According to rev-vdW-DF2, Ti(C5H5)Cl3 in solid form (molecular crystal, space group P21/m, 2 formula units per primitive cell) (remark: this method missed its lab check on differences between like compounds) has a ZPE(gas) − ZPE(crystal) of -2.0 kJ mol⁻¹.